Compound  Symmetry  Functional  Remark  Highest zone-center phonon frequency [cm-1]
NaPb2Br5  I4/mcm  r²SCAN+rVV10  without LO-TO splitting  149
RbNi2Se3  R-3m  r2SCAN meta-GGA  without LO-TO splitting  293
Cu5AuTa2Se8  P-42m  r²SCAN+rVV10  without LO-TO splitting  276
NaAsF6  R3  r2SCAN meta-GGA  without LO-TO splitting  696